Compound; Symmetry; System; Theory; Remark; Minimum principal value of the onsite force-constant tensor Φ_ii of the carbon atom [eV/Å²]; Middle eigenvalue of the on-site force-constant matrix of C [eV/Å²]; on-site spring constant k_max of carbon in the direction of greatest stiffness [eV/Å²]
zinc-blende Ge₀.₅Si₀.₅; F4̄3m; Cᵢ center, modeled as ordered, net defect charge +1 e, total spin 1/2; DFT-PBEsol; from a small supercell, whose images affect the defect strongly; 2.4; 19.5; 30.2